formula  space group  system  theory  remark  result
SrLaGa2  P-1, no. 2  -  r2SCAN  -  density of states N(E) averaged over approximately EF ± 0.4 eV 0.706 states/eV per atom
ZrRhCuSi2  I-4m2  (100) surface, 5.6 Å film  PET-MAD-S 1.6 (machine-learned potential)  -  specific surface energy 2.16 J/m2
CsYMnBr6  P312, no. 149  (11-20) surface plane, 10.5 Å film  PBEsol  -  total magnetic moment per atom 0.56 Bohr magnetons per atom
ordered LiBiSe0.25S0.75  Cm, no. 8  -  PET-OMAD-S+D3(BJ) (machine-learned potential)  -  formation energy -0.75 eV/atom
CaLa2HfO6  P21/c, no. 14  (010) surface plane, 9.0 Å film  HSE06  -  theoretical bandgap energy 4.43 eV
Cu2CdSiSe3Te  Cm, no. 8  -  SOGGA  -  formation energy -0.27 eV/atom
Ba3Al2Sn2  Immm, no. 71  (100) surface plane, 11.4 Å film  HSE06  -  electron work function 3.17 eV
Zr2NiSi2  C2/m  Sb substituting for Si (4-fold site), 1 in 12  r2SCAN+rVV10  -  ΔE_sub 1.14 eV
Na2PbGeCl6  R3, no. 146  -  vdW-DF3-opt2  -  directionally averaged hole effective mass (harmonic mean) 0.753 m₀
Ba2CPNBr2  Cm, no. 8  -  PBEsol  -  bulk modulus K 30 GPa
Y3Pt2Zn9  C2/m, no. 12  -  BEEF-vdW  -  density of states N(E) averaged over approximately EF ± 0.4 eV 0.486 states/eV per atom
Y2Se2Te  Immm, no. 71  -  HSE12  -  G_VRH 23.01 GPa; VRH Young's modulus 58.51 GPa; ν (Hill average) 0.272; polycrystalline longitudinal sound velocity 3.913 km/s; transverse elastic wave velocity in the polycrystal 2.192 km/s; Debye temperature from elastic constants 228.5 K
rhombohedral Bi2Se3  -  point defect C(Se) (3-fold site), 4.76% C  r2SCAN+D3(BJ)  doubtful: the moment doesn't fit the electron count, so bands are partly filled on this k-mesh  net spin magnetisation per cell 1.781 μ_B; largest on-site spin moment 0.764 μ_B
Ba2Zn4Ga3Si  P-4m2, no. 115  point defect V(Ga)⁰ (4-fold site), 30-atom cell, from the pure elements  r2SCAN+SOC  doubtful: it includes the strain energy of another functional's geometry  E_f 0.43 eV
Cd2SnSe4  I-42m, no. 121  point defect Br(Se), 1 in 20  PBEsol  -  ΔE_sub 0.04 eV
Fe6CoPd3Ni2  P4mm  -  r2SCAN  -  second-order elastic constant C13 149.5 GPa; second-order elastic constant C33 261.4 GPa; second-order elastic constant C44 96.50 GPa; largest on-site spin moment 3.248 μ_B; ν (Hill average) 0.318
L12 NbIr3  -  (311) surface plane, 7.0 Å film  BLYP  -  electron work function 4.03 eV
ordered InTe0.375Se0.5S0.125  P3m1, no. 156  point defect P(Se) (site 3 of 4), 1 in 12  r2SCAN+D3(BJ)  -  unit-cell edge length a 4.127 Å; c-axis length 33.96 Å; average distance from the impurity site to the 3 nearest atoms 2.527 Å; change in average atomic volume -0.810 %
ordered Sc0.25In0.5Al0.25N  P2/m, no. 10  point defect V(In)⁰ (site 1 of 2), 32-atom cell  HSE06  doubtful: the moment doesn't fit the electron count, so bands are partly filled on this k-mesh  theoretical largest energy gap near the Fermi level 1.635 eV; theoretical energy separation between the highest filled and lowest empty states 0.000 eV; net spin magnetisation per cell 2.25 μ_B; largest on-site spin moment 0.297 μ_B
TiPd14Sn  P4/mmm  -  r2SCAN  -  unit-cell edge length a 5.578 Å; c-axis length 7.794 Å
PdPtNi2Si4  Pm, no. 6  -  SevenNet-0 (machine-learned potential)  -  formation energy -0.56 eV/atom
TlMnAsI6  P312, no. 149  (11-20) surface plane, 3.7 Å film  GAM  doubtful: it includes the strain energy of another functional's geometry  specific surface energy 0.02 J/m2
CaMnF5  C2/c, no. 15  -  r2SCAN+rVV10  not the ground state  largest on-site spin moment 3.404 μ_B
Fe2Ir4Pt3  C2/m, no. 12  -  PBEsol  not the ground state  density of states N(E) averaged over approximately EF ± 0.4 eV 1.101 states/eV per atom; spin polarization P close to the Fermi level 3.80 %; largest on-site spin moment 2.685 μ_B